DFT results

Formula, Space group, Theory, Remark, Magnetic moment per atom [Bohr magnetons per atom]
Mg16NiTi15O48, R3, DFT-r2SCAN, -, 0.00
CaCoP, Pnma, DFT-r2SCAN, -, 0.00
Ti48PbSi15, P-6m2, DFT-r2SCAN, -, 0.00
La2 O12 W3, P-42₁m, DFT-HSE06, -, 0.00
Pb3 Pd5, Pmma, DFT-r2SCAN, -, 0.00
Hf6ON2, P-31m, DFT-r2SCAN, -, 0.00
O54 Pb18 Pt1 Ti12 Zr5, Pm, DFT-r2SCAN, -, 0.00
R-Nb2O5, C2/m, DFT-HSE06, -, 0.00
CoSe2, Pbcn, DFT-r2SCAN, -, 0.33
Cs3 N8 Si2 W2, Pmm2, DFT-r2SCAN, the magnetic order is undecided, 0.07
Ba2 Sb9 Ti9, Cm, r²SCAN+rVV10, -, 0.00
Cu4 Mg1 Sc4 Zn1, P4/m, DFT-r2SCAN, -, 0.00
BaThPt4, F-43m, DFT-r2SCAN, -, 0.00
Al3 Fe2 La1, P6/mmm, DFT-r2SCAN, the magnetic order is undecided, 0.92
Hg1 Li2 Pb1 Te4, I-42m, r²SCAN+rVV10, -, 0.00
F5 P1 W1, P-1, DFT-r2SCAN, -, 0.00
Be8 Pd1 Te32 Zn23, C2, HSEsol, -, 0.00
Fe2 Pt1, Cmmm, DFT-r2SCAN, -, 2.15
B1 Ga5 O9, Cmc2₁, DFT-HSE06, -, 0.00
AgInOF2, Pnma, r²SCAN+rVV10, -, 0.00
Ac3BiSe3, R3c, DFT-r2SCAN, -, 0.00
Ge4 Si3 Sn1, P-43m, DFT-HSE06, -, 0.00
VTcSi4, Cmmm, DFT-r2SCAN, -, 0.00
Cu4 Pt8 Y1, I4/mmm, DFT-r2SCAN, -, 0.00
GdScO3, Pnma, DFT-r2SCAN, -, 0.00
Hg8Ir8O27, P-4m2, DFT-r2SCAN, -, 0.00
LiZr30Ge8N10Te4, P2/m, DFT-r2SCAN, -, 0.00
Co2 Hg2 O7, Fd-3m, DFT-r2SCAN, the magnetic order is undecided, 0.36
Cs1 Na1 Se2, Pmc2₁, r²SCAN+rVV10, -, 0.00
Ga1 Ir2 Mg2 Ni1, Cmcm, DFT-r2SCAN, -, 0.00
Mg32V7MoO40, P4/m, r²SCAN+U, the magnetic order is undecided, 0.01
Ge4 Ni6 Sc1, P-6m2, DFT-r2SCAN, -, 0.00